Task: estimate the r²SCAN ΔSCF on r²SCAN+rVV10 geometries result for an N atom (in a molecule with no bond to the surface; bonded to 2 C and Hf; one of 3 alike) of intact adsorbed HfCp(NMe2)3 on amorphous SiO2 with 4.1 OH per nm² (coverage 0.69 per nm²) (remark: not checked against measurements; one small patch, and a learned potential made the glass; the surface is metastable, as it has a lower form; at best metastable, as a reacted form is lower).
Answer: N 1s CLS referenced to N bonded to 2 C and Hf in free CpHf(NMe2)3, average of 3 like atoms 0.58 eV, initial-state part of the N 1s shift relative to N bonded to 2 C and Hf in gaseous HfCp(NMe2)3, a mean over 3 such atoms 1.22 eV and relaxation contribution to the N 1s BE shift relative to N bonded to 2 C and Hf in the free HfCp(NMe2)3 molecule, a mean over 3 such atoms -0.64 eV

Q: What does ωB97M-V//r²SCAN+rVV10 give for the reaction Sc* + TMEDA(g) → Sc(TMEDA)* (TMEDA = tetramethylethylenediamine) at a top Sc atom (originally bonded to 6 F) on ScF3(100) (6-fold coordinated site) (lateral cell area of 1.62 nm²) (remark: not checked against measurements)?
A: The ΔE_uptake of the ligand is -2.69 eV.

Task: estimate the DFT-HSE06 result for near-interface H interstitial in GeO2/Ge(111) (Δz = 2.9 Å into Ge from interface 1, 1 Ge bonded in the +1 state, 1 Ge in the -1 state) (remark: one site in one model; shallow levels aren't counted; its depth differs with its charge).
Answer: stable charge state at the Ge VBM 1 e and equilibrium charge state at E_F = E_C in Ge -1 e

Q: What does G0W0@ωB97X-D3(BJ)//ωB97X-D3(BJ) give for gaseous SiH2(OSiMe3) (name: dihydrido(trimethylsiloxo)silicon) (remark: not checked against measurements)?
A: The ionisation energy of occupied level 19, counted from the highest, degenerate levels grouped is 30.5 eV.

Task: estimate the r²SCAN + harmonic transition-state theory result for a near-interface Si dangling bond backed by three Si, HfSiO4 on Si(001) (0.5 Å into the Si from interface 2, the lower (001) face of Si against HfSiO4, total charge 0, reaction: Si• + H2O → Si-OH + H) (remark: one path at one site in one model; the released atom ends up bonded, not free; an end point may not be fully relaxed; more than one step, with one saddle converged; the path dips below its start; only H's modes are counted; no tunnelling; not checked against measurements).
Answer: KIE (k_H/k_D) of the forward reaction at 125 °C 8.7 and KIE (k_H/k_D) of the forward reaction at 400 °C 3.4

Q: What does r²SCAN+rVV10 give for wz-Al0.75Sc0.25N:Ca,Hf with 4.17% Ca and 4.17% Hf as percentages of all cation sites (zero pressure, single Al32Sc12Hf2Ca2N48 SQS realization, lowest switching path found with all atoms free to move independently, 48 f.u.)?
A: The volume per cation at the transition state is 23.45 Å^3, the saddle-point c/a ratio is 1.503 and the computed E_g (at the transition state) is 3.04 eV.

Task: estimate the PBEsol ΔSCF on HSE06 geometries result for a Si atom (bonded to 1 H at 1.48 Å, 2 O at 1.63 to 1.64 Å and 1 Si at 2.36 Å; bonded to the added H; 0.1 Å into the Si0.75Ge0.25 from the interface) at interstitial H (charge 0; spin moment 1 μB; 0.9 Å into the amorphous SiO2 from the interface) in a stack of Si0.75Ge0.25(001)/SiO2 heterostructure with the Si0.75Ge0.25 epitaxially strained to Si (remark: atoms' shifts narrowly missed their lab check; one small model of the interface; the alloy is an ordered stand-in; the frozen core made Si's shifts 12% too large in test molecules).
Answer: ΔE_B^initial(Si 2p) vs. the same atom without the defect -0.09 eV and final-state component of the Si 2p CLS vs. the same atom in the defect-free cell 0.20 eV

Q: What does harmonic transition-state theory on r²SCAN+rVV10//rev-vdW-DF2 give for the reaction Al(CH3)2ClI* + Cu* → Al(CH3)ClI* + Cu(CH3)* on Al/Cu-terminated θ-CuAl2(101) (remark: the same calculation in rev-vdW-DF2 missed its lab check on barriers)?
A: The lg(k_f/s⁻¹) at 200 °C, site-normalised, unit coverages is -1.8, the lg(k_f/s⁻¹) at 300 °C, site-normalised, unit coverages is 0.6, the lg(k_f/s⁻¹) at 400 °C, site-normalised, unit coverages is 2.3 and the log10 of the reverse reaction rate per site in s⁻¹ at unit coverages and 300 °C is -1.7.

Q: What does r²SCAN + harmonic transition-state theory give for a near-interface Si dangling bond with two Si and one Ge back-bonds at SiO2 on Si-strained Si0.5Ge0.5(001) (0.8 Å into the Si0.5Ge0.5 from interface 2, total charge 0, reaction: Si-H + HF → Si-F + H2) (remark: one path at one site in one model; the reactants have a lower arrangement; only H's modes are counted; no tunnelling; not checked against measurements)?
A: The KIE (k_H/k_D) of the forward reaction at 125 °C is 3.3 and the KIE (k_H/k_D) of the forward reaction at 400 °C is 2.3.

Q: What does rev-vdW-DF2 give for an adatom of Zr on free-standing monolayer h-BN (remark: such values missed their lab check)?
A: The (+1/+2) level relative to the valence band maximum is -1.62 eV, the CTL (+2/+1) w.r.t. vacuum is -7.59 eV, the (0/+1) level relative to the valence band maximum is 1.70 eV and the CTL (+1/0) w.r.t. vacuum is -4.28 eV.

Task: estimate the DFT-HSE06 result for C on O's site next to interstitial Cu in alpha-Al2O3 in R-3c (charge 0, spin 1/2, about C1 symmetry, nucleus: Al with 5 O at 1.87 to 2.04 Å and 1 C at 1.97 Å, 3.55 Å from the atom with the most spin).
Answer: aluminum-27 nuclear quadrupole coupling eQV_zz/h -13.3 MHz, quadrupolar asymmetry parameter η_Q 0.16, Voronoi spin population of the atom 0.019 electrons, s-orbital spin population in the atom's PAW sphere 0.005 electrons, integrated p spin density inside the atomic PAW sphere 0.006 electrons and d-projected spin magnetization within the atom's PAW sphere 0.004 electrons

Task: estimate the PBEsol on HSE06 geometries result for O on N's site next to Ti on Al's site in wurtzite AlN in P63mc (charge 0, spin 1, about Cs symmetry, nucleus: O with 3 Al at 1.86 to 1.89 Å and 1 Ti at 2.16 Å, part of the defect, 2.16 Å from the atom with the most spin).
Answer: isotropic ¹⁷O hyperfine constant A_iso 0.71 MHz, anisotropic ¹⁷O hyperfine coupling constant b (A∥ = a + 2b) 2.06 MHz, oxygen-17 quadrupole coupling constant (QCC) 1.32 MHz and Voronoi spin population of the atom 0.087 electrons

Task: estimate the LAK with a full core hole on r²SCAN geometries result for an O atom (neighbours Ga at 1.91 Å (which has 5 O), Ga at 2.02 Å (4 O), In at 2.32 Å (6 O), In at 2.35 Å (6 O); 1.75 Å from the defect) at an O vacancy (charge +2; the missing O was bonded to 3 Ga; nearest metals Ga at 1.6 Å, Ga at 2.3 Å, Ga at 3.0 Å, Ga at 3.2 Å and Ga at 3.3 Å) in a-InGaZnO (In:Ga:Zn = 1:4:1) (remark: such values missed their lab check; a learned potential made the glass; includes a lasting rearrangement of the glass).
Answer: O K-edge onset energy relative to that of the same atom in the defect-free cell -0.45 eV and centre-of-gravity shift of the O K-edge absorption spectrum with respect to the same atom in the defect-free cell -0.09 eV

Task: estimate the r²SCAN+rVV10//rev-vdW-DF2 result for the reaction Si3H8* → SiH3SiH2SiH2* + H* on Co/Si-terminated CoSi(100) precovered with 13.7 Si per nm² (1.17 nm² cell) (remark: the same calculation in rev-vdW-DF2 missed its lab check on clean surfaces' barriers; the slab's lower magnetic state isn't used; it binds differently on the clean surface; the clean surface's value is doubtful).
Answer: ΔΔE_TS (covered − clean, each vs. gas phase) 3.80 eV

Task: estimate the r²SCAN ΔSCF on r²SCAN+rVV10 geometries result for a Nb atom (bonded to 5 Cl, and to 3 Ir of the surface) of intact adsorbed NbCl5 on bare Ir(111) (coverage 0.98 per nm²) (remark: not checked against measurements; less sure for a transition metal in a compound).
Answer: XPS chemical shift of Nb 3d5/2 vs. Nb bonded to 5 Cl in NbCl5(g) (adsorbate-free surface work function added) -4.32 eV, Nb 3d5/2 binding-energy shift excluding final-state relaxation, with the pre-adsorption surface work function added (reference: Nb bonded to 5 Cl in gas-phase NbCl5) -1.11 eV and final-state (FS) term of the Nb 3d5/2 CLS (ref. Nb bound to 5 Cl in NbCl5 gas, adsorbate-free surface WF added) -3.21 eV

Q: What does r²SCAN ΔSCF on r²SCAN+rVV10 geometries give for a Mo atom (bonded to O and 4 Cl) of intact adsorbed MoOCl4 on H-terminated Si(100)-(2×1) (one H per dimer atom) (surface concentration Γ = 0.85 nm⁻²) (remark: its lab check passed, but had no case like this; partly dissociated, with a bond stretched by over 18%; its calibration, in a metal, may not carry over; at best metastable, as a reacted form is lower; a bond of the surface opens; less sure, as electrons probably drifted into a level that the hole pulls down; about the mean of a spin-split line; functionals disagree widely; less sure for a transition metal in a compound)?
A: The binding energy E_b of the molybdenum 3d5/2 level with respect to the vacuum level of the surface without adsorbates (calibrated to one measured line) is 235.16 eV.